DFT results

1. *SiCl2SiCl3 decomposition to *SiCl3 + *SiCl2 over the Ni/Si-terminated (010) facet of NiSi (lattice constants b < a < c): harmonic transition-state theory on RPBE//rev-vdW-DF2 (remark: the saddle has no imaginary mode on a rigid slab) log10(k_f/s⁻¹) at 200 °C 7.6, log10(k_f/s⁻¹) at 300 °C 8.5, log10(k_f/s⁻¹) at 400 °C 9.1, base-10 logarithm of the per-site reverse rate constant in s⁻¹ at 300 °C and unit coverages -0.9
2. reaction ScCp3* → Sc(cyclo[CCHCHCHCH])Cp2* + H* on Al/Sc-terminated Al3Sc(111) precovered with 2.5 (Cp) per nm², supercell area of 2.03 nm²: harmonic transition-state theory on RPBE//rev-vdW-DF2 (remark: the surface itself rearranges; an adsorbed state may be short-lived; only an estimate, as no saddle converged; may be too fast, as any rise to the separated fragments isn't counted; the reactant is unbound in this method, so this means little) log10(k_f/s⁻¹) at 200 °C 2.7, log10(k_f/s⁻¹) at 300 °C 4.6, log10(k_f/s⁻¹) at 400 °C 5.9
3. HfF4* + SiH3* → HfF3* + SiH3F* on Si-terminated HfSi(210), indexed in the b < c < a setting: harmonic transition-state theory on rev-vdW-DF2 (remark: this method missed its lab check on barriers) lg(k_f/s⁻¹) at 200 °C, site-normalised, unit coverages 2.9, lg(k_f/s⁻¹) at 300 °C, site-normalised, unit coverages 4.6, lg(k_f/s⁻¹) at 400 °C, site-normalised, unit coverages 5.9, base-10 logarithm of the per-site reverse rate constant in s⁻¹ at 300 °C and unit coverages 10.3
4. reaction Al(CH3CH(CH2)CH3)Cl2* → AlCl2* + CH3CH(CH2)CH3* on Al/Cu-terminated η2-CuAl(001) (axes b < c < a): harmonic transition-state theory on rev-vdW-DF2 (remark: this method missed its lab check on barriers) log10(k_f/s⁻¹) at 200 °C 6.7, log10(k_f/s⁻¹) at 300 °C 7.8, log10(k_f/s⁻¹) at 400 °C 8.5, base-10 logarithm of the per-site reverse rate constant in s⁻¹ at 300 °C and unit coverages 9.8, log10 γ at 300 °C, γ = reaction probability per gas-surface collision 0.0
5. CF4(a) → CF3(a) + F(a) on the W(110) facet: harmonic transition-state theory on rev-vdW-DF2 (remark: this method missed its lab check on barriers) log10(k_f/s⁻¹) at 200 °C 0.9, log10(k_f/s⁻¹) at 300 °C 3.0, log10(k_f/s⁻¹) at 400 °C 4.5, base-10 logarithm of the per-site reverse rate constant in s⁻¹ at 300 °C and unit coverages -11.5, log10 γ at 300 °C, γ = reaction probability per gas-surface collision -10.6
6. bimolecular surface reaction of Al(CH3)2 and NiCl2 adsorbates to Al(CH3)2Cl and NiCl adsorbates on the (111) face of nickel: harmonic transition-state theory on rev-vdW-DF2 (remark: this method missed its lab check on barriers; only an estimate, as no saddle converged) lg(k_f/s⁻¹) at 200 °C, site-normalised, unit coverages 8.1, lg(k_f/s⁻¹) at 300 °C, site-normalised, unit coverages 8.9, lg(k_f/s⁻¹) at 400 °C, site-normalised, unit coverages 9.4
7. surface reaction Mo(PF3)6(ads) → Mo(PF3)5(ads) + PF3(ads) on Mo/N-terminated β-Mo2N(001): harmonic transition-state theory on r2SCAN+rVV10//rev-vdW-DF2 (remark: the same calculation in rev-vdW-DF2 missed its lab check on barriers; a lower path, on which other bonds change too, may exist; only an estimate, as no saddle converged; further bonds break past the saddle) log10(k_f/s⁻¹) at 200 °C 5.5, log10(k_f/s⁻¹) at 300 °C 6.6, log10(k_f/s⁻¹) at 400 °C 7.4, base-10 logarithm of the per-site reverse rate constant in s⁻¹ at 300 °C and unit coverages -17.2, log10 γ at 300 °C, γ = reaction probability per gas-surface collision -3.3
8. the reaction CHCO* → CHC* + O* on Rh(100): harmonic transition-state theory on RPBE//rev-vdW-DF2 log10(k_f/s⁻¹) at 200 °C -8.1, log10(k_f/s⁻¹) at 300 °C -4.5, log10(k_f/s⁻¹) at 400 °C -2.0, base-10 logarithm of the per-site reverse rate constant in s⁻¹ at 300 °C and unit coverages -3.4
9. reaction AlH3(N(CH3)3)* → AlH2(N(CH3)3)* + H* on Al/Ni-terminated NiAl(110) precovered with 3.7 (Cp) per nm², supercell area of 1.64 nm²: harmonic transition-state theory on RPBE//rev-vdW-DF2 (remark: the layer rearranges into a higher form than its reference, and a lower one may exist; may be too fast, as any rise to the separated fragments isn't counted; the reactant is unbound in this method, so this means little) log10(k_f/s⁻¹) at 200 °C 12.3, log10(k_f/s⁻¹) at 300 °C 12.5, log10(k_f/s⁻¹) at 400 °C 12.6
10. formation of N(CH3)2* and SiI3* from SiI3N(CH3)2* on (10-11)-oriented hexagonal MoSi2 with a terminating Si layer: harmonic transition-state theory on r2SCAN+rVV10//rev-vdW-DF2 (remark: the same calculation in rev-vdW-DF2 missed its lab check on barriers) log10(k_f/s⁻¹) at 200 °C -2.3, log10(k_f/s⁻¹) at 300 °C 0.3, log10(k_f/s⁻¹) at 400 °C 2.1, log10 γ at 300 °C, γ = reaction probability per gas-surface collision -11.1
11. reaction H2* → 2 H* on Al-terminated θ-CuAl2(001) precovered with 4.8 N(CH3)2 per nm², supercell area of 1.46 nm²: harmonic transition-state theory on optB88-vdW//rev-vdW-DF2 (remark: the same calculation in rev-vdW-DF2 missed its lab check on clean surfaces' barriers; the surface itself rearranges; the search may have missed a lower arrangement of the layer) log10(k_f/s⁻¹) at 200 °C 0.7, log10(k_f/s⁻¹) at 300 °C 2.3, log10(k_f/s⁻¹) at 400 °C 3.4, base-10 logarithm of the per-site reverse rate constant in s⁻¹ at 300 °C and unit coverages 4.4, log10 of the reactive sticking probability at 300 °C, assuming no blocking by the layer -9.5
12. elementary step CH2N* → CH2* + N* at the Al/Ru-terminated (110) surface of RuAl: harmonic transition-state theory on RPBE//rev-vdW-DF2 log10(k_f/s⁻¹) at 200 °C -3.5, log10(k_f/s⁻¹) at 300 °C -0.5, log10(k_f/s⁻¹) at 400 °C 1.6, base-10 logarithm of the per-site reverse rate constant in s⁻¹ at 300 °C and unit coverages -1.8
13. the reaction CoO(Me-amd)* → CoO* + Me-amd* on Co(0001), Me-amd: N,N'-dimethylacetamidinate: harmonic transition-state theory on r2SCAN+rVV10//rev-vdW-DF2 (remark: the same calculation in rev-vdW-DF2 missed its lab check on barriers; the saddle has no imaginary mode on a rigid slab) log10(k_f/s⁻¹) at 200 °C 2.9, log10(k_f/s⁻¹) at 300 °C 4.5, log10(k_f/s⁻¹) at 400 °C 5.7, base-10 logarithm of the per-site reverse rate constant in s⁻¹ at 300 °C and unit coverages 6.6
14. Ru(acac)2(CO)2* → Ru(CH3C(O)CHC(CH2)O)(acac)(CO)2* + H* step on Ru(10-15) with 5.9 NH per 100 Å² preadsorbed, 1.69 nm² cell, acac: acetylacetonate: harmonic transition-state theory on RPBE//rev-vdW-DF2 (remark: the search may have missed a lower arrangement of the layer; may be too fast, as any rise to the separated fragments isn't counted; the reactant is unbound in this method, so this means little) log10(k_f/s⁻¹) at 200 °C 2.6, log10(k_f/s⁻¹) at 300 °C 4.4, log10(k_f/s⁻¹) at 400 °C 5.6
15. reaction Ir(hfac)(CO)2* + O* → Ir(hfac)(CO)* + CO2* on Ir(111) precovered with 5.0 O per nm², 1.61 nm² cell, hfac: hexafluoroacetylacetonate: harmonic transition-state theory on r2SCAN+rVV10//rev-vdW-DF2 (remark: the same calculation in rev-vdW-DF2 missed its lab check on clean surfaces' barriers; the barrier may be far too high, as the path may not begin at the reactant's lowest pose; the barrier may be too low, as DFT didn't follow the whole path; DFT didn't follow the whole path; may be too fast, as any rise to the separated fragments isn't counted) lg(k_f/s⁻¹) at 200 °C, site-normalised, unit coverages -11.5, lg(k_f/s⁻¹) at 300 °C, site-normalised, unit coverages -7.2, lg(k_f/s⁻¹) at 400 °C, site-normalised, unit coverages -4.2
16. SiHCl3(ads) → SiCl3(ads) + H(ads) over Si-precovered (14.4 per nm²) Ru/Si-terminated RuSi(110) of the CsCl type, supercell area of 0.97 nm²: harmonic transition-state theory on RPBE//rev-vdW-DF2 (remark: the reactant is unbound in this method, so this means little) log10(k_f/s⁻¹) at 200 °C 1.9, log10(k_f/s⁻¹) at 300 °C 3.7, log10(k_f/s⁻¹) at 400 °C 4.9
17. HI* dissociation into H* and I* on O-precovered, Si-terminated tetragonal WSi2(112) (14.5 O/nm²), supercell area of 1.24 nm²: harmonic transition-state theory on rev-vdW-DF2 (remark: this method missed its lab check on clean surfaces' barriers; the surface itself rearranges; the layer has a lower arrangement that the search missed; the barrier may be too high, as the path starts above the reactants' lowest state; the layer rearranges into a higher form than its reference, and a lower one may exist; may include a further rebuilding of the surface) log10(k_f/s⁻¹) at 200 °C -7.6, log10(k_f/s⁻¹) at 300 °C -4.1, log10(k_f/s⁻¹) at 400 °C -1.6
18. Zr(CH3)2* → Zr(CH3)* + CH3* on the Si-terminated ZrSi2(021) surface (c < a < b): harmonic transition-state theory on r2SCAN+rVV10//rev-vdW-DF2 (remark: the same calculation in rev-vdW-DF2 missed its lab check on barriers; the barrier may be too low, as DFT didn't follow the whole path) log10(k_f/s⁻¹) at 200 °C 9.2, log10(k_f/s⁻¹) at 300 °C 9.8, log10(k_f/s⁻¹) at 400 °C 10.2, base-10 logarithm of the per-site reverse rate constant in s⁻¹ at 300 °C and unit coverages 3.0
19. reaction Ti(C6H6)2* → Ti(cyclo[CCHCHCHCHCH])(C6H6)* + H* on N/Ti-terminated TiN(100): harmonic transition-state theory on optB88-vdW//rev-vdW-DF2 (remark: the same calculation in rev-vdW-DF2 missed its lab check on barriers; the barrier may be too low, as DFT didn't follow the whole path) log10(k_f/s⁻¹) at 200 °C 3.3, log10(k_f/s⁻¹) at 300 °C 5.0, log10(k_f/s⁻¹) at 400 °C 6.1, base-10 logarithm of the per-site reverse rate constant in s⁻¹ at 300 °C and unit coverages 2.9, log10 γ at 300 °C, γ = reaction probability per gas-surface collision -2.8
20. MoOCl3* → MoOCl2* + Cl* on Mo(110) precovered with 23.2 B/nm², supercell area of 1.12 nm²: harmonic transition-state theory on rev-vdW-DF2 (remark: this method missed its lab check on clean surfaces' barriers; may be too fast, as any rise to the separated fragments isn't counted) log10(k_f/s⁻¹) at 200 °C 10.0, log10(k_f/s⁻¹) at 300 °C 10.5, log10(k_f/s⁻¹) at 400 °C 10.8, log10 γ at 300 °C, γ = reaction probability per gas-surface collision 0.0
21. Al(CH3)2Cl* dissociation to Al(CH3)Cl* and CH3* on the Al-terminated Al3Ti(110) surface at a precoverage of 6.4 I nm⁻², supercell area of 1.4 nm²: harmonic transition-state theory on rev-vdW-DF2 (remark: this method missed its lab check on clean surfaces' barriers; the surface itself rearranges; the layer rearranges into a lower form than its reference; an adsorbed state may be short-lived; the layer has a lower arrangement that the search missed; the barrier may be too high, as the path starts above the reactants' lowest state; counts from the reactant's rearranged layer; the top may be too high, as its layer is in a higher form than the reactant's; DFT didn't follow the whole path; may be too fast, as any rise to the separated fragments isn't counted) log10(k_f/s⁻¹) at 200 °C -8.4, log10(k_f/s⁻¹) at 300 °C -5.0, log10(k_f/s⁻¹) at 400 °C -2.7
22. dissociation of adsorbed SiH3Cl into adsorbed SiH3 and Cl on the Si-terminated C54-TiSi2(111) surface precovered with 1.7 C6H6/nm², supercell area of 1.82 nm²: harmonic transition-state theory on r2SCAN+rVV10//rev-vdW-DF2 (remark: the same calculation in rev-vdW-DF2 missed its lab check on clean surfaces' barriers; a pose with a barely broken bond is lower; an adsorbed state may be short-lived; only an estimate, as no saddle converged) log10(k_f/s⁻¹) at 200 °C 10.1, log10(k_f/s⁻¹) at 300 °C 10.5, log10(k_f/s⁻¹) at 400 °C 10.8
23. surface decomposition of Pt(CH2CHCH)* to Pt* + CH2CHCH* over Pt(111): harmonic transition-state theory on RPBE//rev-vdW-DF2 log10(k_f/s⁻¹) at 200 °C 5.2, log10(k_f/s⁻¹) at 300 °C 6.5, log10(k_f/s⁻¹) at 400 °C 7.4, base-10 logarithm of the per-site reverse rate constant in s⁻¹ at 300 °C and unit coverages 8.9
24. dissociation of adsorbed HCl into adsorbed Cl and H on Si-terminated NiSi2(111) precovered with 10.4 Si per nm², supercell area of 1.15 nm²: harmonic transition-state theory on r2SCAN+rVV10//rev-vdW-DF2 (remark: the same calculation in rev-vdW-DF2 missed its lab check on clean surfaces' barriers) log10(k_f/s⁻¹) at 200 °C 12.2, log10(k_f/s⁻¹) at 300 °C 12.3, log10(k_f/s⁻¹) at 400 °C 12.3, base-10 logarithm of the per-site reverse rate constant in s⁻¹ at 300 °C and unit coverages -2.9, log10 γ at 300 °C, γ = reaction probability per gas-surface collision 0.0
25. CH2CHNCH2* → CH2NCHCH* + H* on the Al-terminated Ni2Al3(10-11) surface: harmonic transition-state theory on r2SCAN+rVV10//rev-vdW-DF2 (remark: the same calculation in rev-vdW-DF2 missed its lab check on barriers) log10(k_f/s⁻¹) at 200 °C -0.8, log10(k_f/s⁻¹) at 300 °C 1.6, log10(k_f/s⁻¹) at 400 °C 3.3, base-10 logarithm of the per-site reverse rate constant in s⁻¹ at 300 °C and unit coverages 3.1, log10 γ at 300 °C, γ = reaction probability per gas-surface collision 0.0
26. reaction TaCpN* → Ta(Cp)* + N* on N-terminated ε-TaN(10-11): harmonic transition-state theory on r2SCAN+rVV10//rev-vdW-DF2 (remark: the same calculation in rev-vdW-DF2 missed its lab check on barriers; the saddle has no imaginary mode on a rigid slab) log10(k_f/s⁻¹) at 200 °C 1.4, log10(k_f/s⁻¹) at 300 °C 3.4, log10(k_f/s⁻¹) at 400 °C 4.8, base-10 logarithm of the per-site reverse rate constant in s⁻¹ at 300 °C and unit coverages 9.3
27. reaction CoCp(CO)2* → Co(CO)2* + (Cp)* on Si-terminated CoSi2(111) precovered with 2.0 (Cp) per nm², supercell area of 1.49 nm²: harmonic transition-state theory on RPBE//rev-vdW-DF2 (remark: the layer rearranges into a higher form than its reference, and a lower one may exist; the search may have missed a lower arrangement of the layer; DFT didn't follow the whole path; may be too fast, as any rise to the separated fragments isn't counted; the reactant is unbound in this method, so this means little) log10(k_f/s⁻¹) at 200 °C 2.2, log10(k_f/s⁻¹) at 300 °C 4.3, log10(k_f/s⁻¹) at 400 °C 5.7
28. the reaction Co(iPr-amd)2* → Co(CH3CH(CH3)NC(CH3)NC(CH3)CH3)(iPr-amd)* + H* on Co/Si-terminated CoSi(100) precovered with 0.6 iPr-amd per nm², 1.56 nm² cell, iPr-amd: N,N'-diisopropylacetamidinate: harmonic transition-state theory on optB88-vdW//rev-vdW-DF2 (remark: the same calculation in rev-vdW-DF2 missed its lab check on clean surfaces' barriers; an adsorbed state may be short-lived; DFT didn't follow the whole path; may be too fast, as any rise to the separated fragments isn't counted) log10(k_f/s⁻¹) at 200 °C -2.4, log10(k_f/s⁻¹) at 300 °C 0.2, log10(k_f/s⁻¹) at 400 °C 2.1
29. reaction Ni(CH2CHCH2)(Cp)* → Ni(Cp)* + CH2CHCH2* on Ni-terminated δ-Ni2Si(100) (axes b < a < c) precovered with 3.8 Cl per nm², supercell area of 1.05 nm²: harmonic transition-state theory on r2SCAN+rVV10//rev-vdW-DF2 (remark: the same calculation in rev-vdW-DF2 missed its lab check on clean surfaces' barriers; the layer rearranges into a higher form than its reference, and a lower one may exist; the barrier may be too high, as the path starts above the reactants' lowest state; may be too fast, as any rise to the separated fragments isn't counted) log10(k_f/s⁻¹) at 200 °C 6.8, log10(k_f/s⁻¹) at 300 °C 8.0, log10(k_f/s⁻¹) at 400 °C 8.8